{"formula": "Na2Te", "sg": "Fm-3m", "case": "+2.4% uniaxial strain along [111], other dimensions held", "xc": "PBE", "lowest optical phonon at the zone centre (negative if imaginary) [cm⁻¹]": 117.4, "mean electronic relative permittivity": 4.328}
{"formula": "MgNiO₂ (magnesium nickel oxide)", "sg": "R3̄m, #166", "xc": "r2SCAN", "lowest optical phonon at the zone centre (negative if imaginary) [cm⁻¹]": 246.0}
{"formula": "MgBrI", "sg": "P3m1, #156", "xc": "PET-MAD-S 1.6+D3(BJ) (machine-learned potential)", "lowest optical phonon at the zone centre (negative if imaginary) [cm⁻¹]": 81.14}
{"formula": "As₂SeTe₂", "case": "two-dimensional (2D) nanosheet, constrained to the Sb₂SeTe₂ lattice", "xc": "PET-OMat-S (machine-learned potential)", "lowest optical phonon at the zone centre (negative if imaginary) [cm⁻¹]": -61.04}
{"formula": "WMoSe₃Te", "sg": "P3m1, #156", "case": "-2.25% [11̄00] uniaxial strain, lateral dimensions fixed", "xc": "PBE+D3(BJ)", "lowest optical phonon at the zone centre (negative if imaginary) [cm⁻¹]": 30.64}
{"formula": "CuPt-ordered InGaAs₂", "case": "ε_biax = +3% in the (0001) plane", "xc": "PET-OMat-S (machine-learned potential)", "lowest optical phonon at the zone centre (negative if imaginary) [cm⁻¹]": 45.01}
{"formula": "Zn₃In₂GeO₈", "sg": "Cm, #8", "xc": "SevenNet-0 (machine-learned potential)", "lowest optical phonon at the zone centre (negative if imaginary) [cm⁻¹]": 76.02}
{"formula": "In₃Ga₄AlAs₈ (indium gallium aluminum arsenide)", "sg": "Pm, #6", "xc": "PET-OMat-S (machine-learned potential)", "lowest optical phonon at the zone centre (negative if imaginary) [cm⁻¹]": 36.68}